DFT results

dielectric-dependent PBE0 gives the a-AlO<sub>1.09</sub>N<sub>0.27</sub>–ML WS<sub>2</sub> interface (remark: a learned potential made the glass; this method failed its lab check) a theoretical insulator gap of 5.928 eV.